First-principles data

r²SCAN + defect scattering theory gives an added Cl atom in TiSi$_{2}$ (titanium disilicide) [Fddd] (on the Si sublattice, displacing the host Si, axes ordered a < b < c) (remark: not checked against measurements; less reliable, as a host atom has left its site) a Tr(Δρ$_{0}$)/(3c) (c → 0) of 20.9 μΩ cm per at.%, an a-axis residual resistivity per atomic percent in the dilute limit of 16.6 μΩ cm per at.%, a dilute-limit defect resistivity per at.% for current along b of 23.5 μΩ cm per at.% and a c-axis residual resistivity per atomic percent in the dilute limit of 22.6 μΩ cm per at.%. PBEsol + defect scattering theory gives an interstitial N atom paired with a vacant Al site (N$_\text{i}$–Va$_\text{Al}$) in PtAl [P2$_{1}$3] (remark: not checked against measurements; only the initial slope, as a whole at.% may add far less; spin-orbit coupling would change it; only metastable, as the same atoms are lower as a pair; another form has nearly the same energy) a specific residual resistivity (dilute limit) of 120 μΩ cm per at.%.